Computed values

- AuSn₅Sb₄ in #139: r2SCAN+rVV10 calculated SOC-corrected band gap 0.00 eV
- Mg₃ZrAu₂ in #26: DFT-r2SCAN density ρ 8.03 g/cm³
- Cu₂GaTe₂Se in #9: r2SCAN+rVV10 volume per atom 24.2 Å^3/atom
- CaAg₃Ga₂ in #191: DFT-r2SCAN color coordinate L* 85, CIELAB a* -1, CIELAB b* (+ yellow, − blue) -2, C* value in CIELAB color space 3
- BaSn(AsO4)2 in P-3: DFT-HSE06 calculated minimum direct energy gap 5.01 eV, calculated SOC-corrected band gap 4.76 eV, calculated direct gap Eg,dir with spin-orbit coupling included 4.98 eV
- La₂FeGeO₆ in #2: r2SCAN+U electron effective mass m* 9.30 m₀
- CrGeS₃ in #148: r2SCAN+rVV10 shifted to the HSE06 gap ordinary refractive index at 589 nm 3.27, RI at 589 nm (along c) 2.80
- Au₇In₂Ga₂ in #12: DFT-r2SCAN Au 5d projected DOS at the Fermi level (states/eV per Au atom) 0.065, In 5s projected DOS at the Fermi level (states/eV per In atom) 0.094, In 5p projected DOS at the Fermi level (states/eV per In atom) 0.31, Ga 4s projected DOS at the Fermi level (states/eV per Ga atom) 0.088, Ga 4p projected DOS at the Fermi level (states/eV per Ga atom) 0.31
- Na3OsO5 in P3121: DFT-r2SCAN formation energy -1.55 eV per atom
- Cs₂RbNpCl₆ in #14: r2SCAN+rVV10 shifted to the HSE06 gap long-wavelength refractive index 1.60, electronic dielectric constant 2.56, refractive index at 589 nm 1.62, optical birefringence (λ → ∞) 0.017, birefringence at 589 nm 0.019, Abbe number Vd 47
- ordered Sn₀.₅Ge₀.₅Te in #160: r2SCAN+rVV10 elastic constant C11 64.1 GPa, elastic constant C12 23.1 GPa, elastic constant C13 15.2 GPa, elastic constant C33 28.9 GPa, elastic constant C44 13.5 GPa, elastic constant C14 -4.1 GPa
- Y3Co2In3 in Amm2: DFT-r2SCAN plasma energy 2.40 eV, RMS Fermi velocity 2.82 ×10⁵ m/s, bulk resistivity × electron mean free path 28.0 ×10⁻¹⁶ Ω m², lowest Drude plasma frequency 1.62 eV, plasma frequency along the direction where it is highest 3.41 eV, ρλ along the most favorable axis 15.8 ×10⁻¹⁶ Ω m²
- Ca₈AuAs₅ in #82: r2SCAN+rVV10 effective mass of holes in the a–b plane 1.2 m₀, effective mass of holes in the c direction 1.3 m₀
- Mo2Ni6Rh in C2/m: DFT-r2SCAN (remark: metallic, and in good metals electrons carry most of the heat) Pugh's ductility index (B/G) 2.47, longitudinal wave velocity 6.23 km/s, transverse elastic wave velocity vt 3.19 km/s, vm 3.58 km/s, θ_Debye 467 K, lower limit of lattice thermal conductivity 1.4 W/mK
- Ca₂Cu₅Zn₁₂ in #166: DFT-r2SCAN principal EFG component Vzz at the Ca site 0.11 ×10²¹ V/m², calcium electric field gradient (EFG) asymmetry parameter 0.00, abs(CQ) for Ca 0.113 MHz, highest-frequency Ca NQR line 0.024 MHz
- Ce₂PuO₄Se in #123: DFT-HSE06 calculated minimum direct energy gap 1.41 eV
- Nb2Ni4Zn3 in P-3m1: DFT-r2SCAN reflectance dip wavelength 740 nm, reflectance at the dip minimum 52 %
- Sr6YCr(BO3)6 in R-3: r2SCAN+U magnetic moment 0.09 μ_B/atom
- RbPu₄O₁₂ in #2: r2SCAN+U 2p orbital population per O atom (occupied states) 4.4, normalized first moment of the occupied O 2p projected density of states about the VBM -3.13 eV
- C₁₅H₁₂MoN₂O₆ in #2: r2SCAN+rVV10 shortest H–O bond length 0.98 angstrom, shortest H–C bond length 1.08 angstrom, shortest N–C bond length 1.30 angstrom, shortest C–O bond length 1.33 angstrom, distance between nearest carbon atoms 1.38 angstrom, shortest Mo–O bond length 1.69 angstrom
- TlCr₃V₂S₈ in #8: DFT-r2SCAN magnetic moment 0.00 μ_B/atom
- Y₄W₂Si₃C₃ in #15: DFT-HSE06 calculated energy gap 0.00 eV
- Co4InSb12 in Im-3: DFT-r2SCAN volume per atom 22.4 Å^3/atom
- K₂BaCeS₄ in #74: r2SCAN+rVV10 formation energy -1.96 eV per atom
- Ca₄Mg[B₄O₆(OH)₆](CO₃)₂ in #12: r2SCAN+rVV10 2p orbital population per O atom (occupied states) 5.0, normalized first moment of the occupied O 2p projected density of states about the VBM -2.94 eV
- LiFeVSe₃ in #11: DFT-r2SCAN mean Bader atomic volume of lithium 4.2 Å3, mean Bader atomic volume of iron 12.3 Å3, mean Bader atomic volume of vanadium 10.5 Å3, mean Bader atomic volume of selenium 29.6 Å3
- Pd4InSi in Pnma: DFT-r2SCAN principal EFG component Vzz at the In site 9.69 ×10²¹ V/m², indium electric field gradient (EFG) asymmetry parameter 0.77, abs(CQ) for In 181 MHz, highest-frequency In NQR line 28.7 MHz, principal EFG component Vzz at the Si site 0.94 ×10²¹ V/m², silicon electric field gradient (EFG) asymmetry parameter 0.19
- Ba₂Pd₃P in #25: DFT-r2SCAN plasma energy 3.12 eV, RMS Fermi velocity 4.61 ×10⁵ m/s, bulk resistivity × electron mean free path 26.0 ×10⁻¹⁶ Ω m², lowest Drude plasma frequency 1.12 eV, plasma frequency along the direction where it is highest 3.90 eV, ρλ along the most favorable axis 16.6 ×10⁻¹⁶ Ω m²
- NiF₃ in #12: r2SCAN+U+rVV10 shifted to the HSE06 gap refractive index at 20° from [001] at a wavelength of 589 nm 1.57, refractive index at 589 nm for light polarized at 45° to a 1.85, nb(589 nm) 1.94
- Ni₂CuSi₄ in #166: DFT-r2SCAN average Bader charge of Ni -1.00 e, average Bader charge of Cu -0.04 e, average Bader charge of Si 0.51 e
- Ba3Au4In2Ga2 in P-3m1: DFT-r2SCAN volume per atom 28.7 Å^3/atom
- Tl₃NpI₈ in #21: r2SCAN+U magnetisation μ0M 0.061 T, spin polarization P at the Fermi energy 0.0 %